Computed values

| compound | symmetry | system | method | remark | result |
|---|---|---|---|---|---|
| trigonal As₂F₂HfO₆ | P-3m1 | - | GAM | doubtful: it includes the strain energy of another functional's geometry | ΔH_f -1.95 eV atom⁻¹ |
| tetragonal GeSr₄Te₅ | I4/mmm | - | PBEsol | doubtful | relative permittivity ε_r (electronic contribution, averaged over directions) 10.91; direction-averaged n(0) 3.303 |
| cubic Ga₂Pd | Fm-3m | - | PBEsol | without LO-TO splitting | top zone-centre optical mode 181 1/cm |
| tetragonal Ta₃TiW₂ | P4/mmm | - | EAM (force field) | without LO-TO splitting | top zone-centre optical mode 241 1/cm |
| cubic NiV₃ | Pm-3n | - | HSE06 | doubtful: it includes the strain energy of another functional's geometry | ΔH_f -0.13 eV atom⁻¹ |
| trigonal NaSi | P3m1 | - | vdW-DF-cx | - | calculated electronic band gap 0.00 eV |
| tetragonal CaPd₂Ti | P4/mmm | in the CaTiNi₂ lattice | HSE12 | - | near-Fermi-level density of states (DOS, window half-width ≈ 0.2 eV) 0.513 states/eV per atom |
| tetragonal Al₂InMn | I4/mmm | - | LAK | - | magnetization M 0.81 Bohr magnetons per atom |
| BaSrZn | P4/mmm | - | r2SCAN+SOC | - | ΔH_f -0.13 eV atom⁻¹ |
| cubic CdF₆Hf | Fm-3m | - | r2SCAN | - | relative permittivity ε_r (electronic contribution, averaged over directions) 2.007; direction-averaged n(0) 1.417; signed birefringence (n_ε − n_ω) 0.000 |
| Ca3S2Se | P-3m1 | -1.2% biaxial strain in the (10-10) plane | PBEsol | - | atomic volume 23.0 Å³/atom |
| monoclinic ordered HfS₁.₂₅Te₀.₇₅ | Pm | +1.6% uniaxial deformation along [100], cell otherwise fixed | rVV10 | - | near-Fermi-level density of states (DOS, window half-width ≈ 0.4 eV) 0.171 states/eV per atom; elastic strain energy 2.146 meV atom⁻¹; applied uniaxial stress (σ > 0 for tension) 1.608 GPa |
| cubic AgPd₄Y | F-43m | - | PET-OMat-S (machine-learned potential) | - | G_H 45.30 GPa; Hill-averaged Young's modulus 120.9 GPa; C11 169.3 GPa; C12 98.53 GPa; C44 53.43 GPa; ν_VRH 0.335 |
| Lu2Se3 | R-3c | - | r2SCAN | without LO-TO splitting | top zone-centre optical mode 204 1/cm |
| cubic AlMgNiRu | F-43m | - | LDA | - | ΔH_f -0.37 eV atom⁻¹ |
| orthorhombic Nb₂Ru | Fmmm | - | PBEsol | - | atomic volume 16.2 Å³/atom |